Calculated properties

C3F6 (P-1) (at 1 GPa) was studied in r²SCAN+D3(BJ), where its lowest optical phonon at the zone centre (negative if imaginary) equals 44.95 cm⁻¹.
Y$_5$SiSe$_4$ (I4/m) was studied in MACE-MPA-0 (machine-learned potential), where its lowest optical phonon at the zone centre (negative if imaginary) equals 75.02 cm⁻¹.
Within PET-OMat-S (machine-learned potential), V$_2$CrN (P6$_3$/mmc) is found to have a lowest optical phonon at the zone centre (negative if imaginary) of -111.3 cm⁻¹.
Within PET-MAD-S 1.6 (machine-learned potential), Na$_5$InF$_8$ (C2/m) is found to have a lowest optical phonon at the zone centre (negative if imaginary) of 82.35 cm⁻¹.
Within PET-OMAD-S (machine-learned potential), HfV$_3$CN$_2$ (Imm2) is found to have a lowest optical phonon at the zone centre (negative if imaginary) of 164.2 cm⁻¹.
Within PBEsol, Bi$_3$RuSc$_2$O$_9$ (P$\bar{3}$m1) is found to have a lowest optical phonon at the zone centre (negative if imaginary) of -201.0 cm⁻¹.
Hg2Zn3Se3Te2 (Cm) was studied in PET-OMAD-S+D3(BJ) (machine-learned potential), where its lowest optical phonon at the zone centre (negative if imaginary) equals 22.38 cm⁻¹.
Within LDA, AgAuSrO$_2$ (C2/c) is found to have a lowest optical phonon at the zone centre (negative if imaginary) of 33.99 cm⁻¹.